Crystal	Space group	Case	Theory	Remark	Highest Γ-point phonon frequency [cm⁻¹]
Mo2S3Te	P3m1	-1.5% uniaxial strain along [0001]	PET-OMat-S+D3(BJ) (machine-learned potential)	without LO-TO splitting	447